Calculated properties

According to harmonic transition-state theory on optB88-vdW//rev-vdW-DF2, the reaction CH3NCH(O)O* → CH3N* + HCOO* on Cu(111) (remark: the same calculation in rev-vdW-DF2 missed its lab check on barriers) has a log10 k$_{fwd}$ (s⁻¹) at 200 °C of 9.3, a log10 k$_{fwd}$ (s⁻¹) at 300 °C of 10.0, a log10 k$_{fwd}$ (s⁻¹) at 400 °C of 10.5 and a log10 of the backward rate constant in site⁻¹ s⁻¹ at 300 °C and unit coverages of -1.3.
At the scalar-relativistic r²SCAN level, the isolated neutral C–W diatomic system (lowest electronic state found) shows a HOMO energy at 1.1 Å of -3.60 eV, a HOMO energy at 1.2 Å of -4.52 eV, a HOMO energy at 1.3 Å of -4.88 eV, a HOMO energy at 1.4 Å of -5.15 eV and a HOMO energy at 1.5 Å of -5.35 eV.
According to HISS, fluorine incorporated in place of oxygen in an amorphous In-Zn-O network (In-to-Zn ratio of 1 to 2) (at an O site originally bonded to Zn at 1.99 Å, In at 2.17 Å, In at 2.19 Å, In at 2.35 Å) (remark: a learned potential made the glass; not checked against measurements; one site in one model) has a transition level ε(+/-) measured down from the CBM of -1.23 eV.
At the ωB97M-V//ωB97X-D3(BJ) level, Nb(NH$_2$)⁻ formation through loss of neutral NH$_2$ in DEA to gaseous Nb(NH$_2$)$_2$ (remark: not checked against measurements) shows a thermochemical threshold at 0 K of 3.43 eV.
According to r²SCAN+rVV10//rev-vdW-DF2, the dissociation of adsorbed CH$_2$C into adsorbed CH$_2$ and adsorbed atomic carbon on the Si-terminated (111) surface of C54 TiSi$_2$ (remark: the same calculation in rev-vdW-DF2 missed its lab check) has an energy barrier for the surface reaction from the adsorbed initial state of 1.29 eV.
At the PBEsol on HSE06 geometries level, the model's 2 O atoms bonded to two Al and one Zn in the amorphous Al2O3 in a stack of amorphous Al2O3 on amorphous InGa3Zn2O8 (remark: atoms' shifts narrowly missed their lab check; one small model of the interface; includes this model's interface dipole) shows an average initial-state binding-energy shift ΔE$_B$ of the O 1s level from its mean in the interior of the amorphous InGa$_3$Zn$_2$O$_8$ of -0.83 eV, a minimum O 1s binding energy shift without final-state screening, measured from the average line inside the amorphous InGa$_3$Zn$_2$O$_8$ of -0.95 eV and an O 1s ΔBE_max (initial state, vs. a-InGa$_3$Zn$_2$O$_8$ interior mean) of -0.70 eV.
At the DFT (PBEsol) level, La replacing Zn ($\mathrm{La_{Zn}}$) in wurtzite zinc oxide [P6$_3$mc, hexagonal] (charge +1) shows a smallest eigenvalue of the on-site force-constant matrix of La of 13.2 eV/Å², an intermediate principal value of the onsite force-constant tensor Φ$_{ii}$ of the lanthanum atom of 15.6 eV/Å² and an on-site force constant of La along the stiffest direction of 15.6 eV/Å².
According to r²SCAN+rVV10, the band of the rock of SiH3 bonded to O (2 modes per cell) at the reacting site before the step O-H* + O-SiH3* → (O)2SiH2* + H2 (earlier: SiH3(NiPr2) binds at O-H and loses NiPr2 as HNiPr2) on amorphous SiO$_2$ surface with 4.1 OH groups per nm² (1.5 nm² cell) (remark: such values missed their lab check in r2SCAN+rVV10; one small patch, and a learned potential made the glass; less sure, as it couples to atoms that were held) has a lowest harmonic frequency in the band of 728 cm-1, a harmonic vibrational frequency of the band's highest mode of 747 cm-1, a harmonic wavenumber for polarization perpendicular to the surface of 735 cm-1 and a harmonic wavenumber for an electric field parallel to the surface of 742 cm-1.
At the HSE06-D3(BJ)//r²SCAN+rVV10 level, the etch reaction HfF4(s) + 3 CF3COOH(g) → HfF(CF3COO)3(g) + 3 HF(g) of HfF$_4$ (bulk) [C2/c] (remark: only r2SCAN+rVV10 has a lab check's verdict) shows a net reaction energy per atom removed of 2.92 eV.
According to r²SCAN+rVV10, a free-standing (100) slab of polar orthorhombic (Pca21) HfO$_2$ with 4 cation layers (polar axis c, bare) (remark: not checked against measurements) has a tensile surface stress along the 5.01 Å in-plane lattice vector (compression negative) of 1.24 N/m, an in-plane surface stress normal to the 5.01 Å lattice vector (positive = tensile) of 1.05 N/m and a shear surface stress along the 5.01 Å cell edge (absolute value) of 5.92 N/m.
According to DFT (r2SCAN), cubic nickel monoaluminide (NiAl) [Pm$\bar{3}$m, cubic] (in shear on (110) along [1-11], other stresses relaxed) has a volumetric strain at a shear strain of 33.9% of 1.8 %, a volumetric strain at a shear strain of 35% of 1.9 %, a volumetric strain at a shear strain of 36.8% of 2.0 % and a volumetric strain at a shear strain of 38.5% of 2.1 %.
According to DFT (r2SCAN), cubic molybdenum (Mo) [Im$\bar{3}$m, cubic] (in shear on (112) along [-1-11], other stresses relaxed) has a shear component of the Cauchy stress at an imposed shear strain of 1.4% of 1.89 GPa, a shear component of the Cauchy stress at an imposed shear strain of 3.5% of 4.80 GPa, a shear component of the Cauchy stress at an imposed shear strain of 7% of 9.29 GPa, a shear component of the Cauchy stress at an imposed shear strain of 10.5% of 13.0 GPa, a shear component of the Cauchy stress at an imposed shear strain of 14% of 15.6 GPa and a shear component of the Cauchy stress at an imposed shear strain of 17.5% of 16.5 GPa.
At the CCSD(T)//ωB97X-D3(BJ) level, the gas-phase ion-pair formation e⁻ + GeCl2(OH)2 → GeCl2(OH)⁺ + OH⁻ + e⁻ (remark: not checked against measurements) shows a thermochemical threshold at 0 K of 10.79 eV.
According to r²SCAN-D4//ωB97X-D3(BJ), the dissociative (e,2e) reaction of gas-phase CaF leading to F⁺ and atomic Ca (remark: not checked against measurements) has a thermochemical threshold at 0 K of 23.42 eV.
At the DFT (r2SCAN) level, missing O atom near the interface of an Al$_2$O$_3$ film on GaN(0001) (4.7 Å into the amorphous Al2O3 from interface 2, the N face, (000-1), of GaN against Al2O3, at a site bonded to 3 Al) (remark: one site in one model; includes a wider rearrangement of the stack; a lower structure may be missing; the same calculation in HSE06 missed its lab check) shows a trap energy E$_T$ − E$_V$ for the +2/+1 transition, with respect to the GaN valence band of 1.96 eV.
At the r²SCAN ΔSCF on r²SCAN+rVV10 geometries level, a surface Si atom (bonded to 4 Ni and Si, and to N of the adsorbate; level with the adsorbate-free surface's top heavy atom) beside reacted trisilylamine (split into H7NSi3 (on Ni and Si), H (on Si) and H (on Ni)) on bare NiSi(010), in the setting Pnma, whose b is the shortest axis (coverage 0.89 per nm²) (remark: its lab check passed, but had no case like this; the thin slab distorts; the surface is metastable, as it has a lower form; other products may be lower) shows a Si 2p3/2 core-electron binding energy (CEBE) from E$_F$ on a scale anchored to one measured line of 99.82 eV, a silicon 2p3/2 core-electron binding energy shift (ΔCEBE) from the same level in the substrate of 0.25 eV, an initial-state component of the Si 2p3/2 binding energy shift with respect to the substrate line of 0.15 eV and a final-state relaxation term in BE(Si 2p3/2) − BE(substrate Si 2p3/2) of 0.10 eV.